DFT results

Compound  Space group  Case  Functional  Remark  Result
NaCuC2  P4/mmm  -  MACE-MPA-0 (machine-learned potential)  -  bulk modulus 42 GPa
Cd$_{2}$Hg$_{3}$Se$_{2}$TeS$_{2}$  #6  -  PBEsol  -  volume 28 Å³ per atom
Cu$_{8}$In$_{3}$Sn  #156  neutral In vacancy (next to 12 Cu, 1 In and 3 Sn), 36-atom cell, chemical potentials of the pure elements  PBEsol  -  defect formation energy 0.4 eV
MgYTl(10$\bar{1}$0) surface  #189  19.4 Å slab  PBEsol  -  computed band gap 0.0 eV
CdHg$_{5}$Se$_{2}$Te$_{4}$  #8  neutral native Se interstitial, 36-atom cell, chemical potentials of the pure elements  LDA  doubtful: it includes the strain energy of another functional's geometry  defect formation energy 1.1 eV
Nb$_{3}$SBr$_{7}$  #156  2D form, layer count 3  r²SCAN+D3(BJ)  -  mean distance to the nearest neighbour 2.559 Å; height between the outermost atoms 16.14 Å; mean spacing of the layers 6.352 Å
TiPt$_{2}$S$_{3}$Se$_{3}$  #8  neutral Se on the Pt site (next to 3 S and 3 Se), 27-atom simulation cell  HSE06+D3(BJ)  -  computed widest gap near the Fermi level 1.176 eV; computed gap between filled and empty levels 1.176 eV
Ca4In2O  I41/amd  (001) surface, 13.7 Å film  LDA  doubtful: it includes the strain energy of another functional's geometry  surface energy 0.9 J/m²
AgBO$_{2}$(100) surface  #15  8.7 Å slab  r2SCAN  -  electron affinity 5.2 eV
CoPtAl$_{2}$  #4  -  PBEsol  -  net moment 0.2 μB per atom
MgLa2Y  P4mm  (110) surface, 5.2 Å film  HSE06  -  work function 2.8 eV
Ge$_{5}$Si$_{3}$C$_{6}$  #8  Sb replacing Ge (site 4 of 5), on 1 of 15 sublattice sites  PBEsol  -  lattice constant a 5.567 Å; lattice constant b 3.214 Å; lattice constant c 20.06 Å; mean distance from the doped site to its 3 nearest neighbours 2.142 Å; change in volume per atom 1.392 %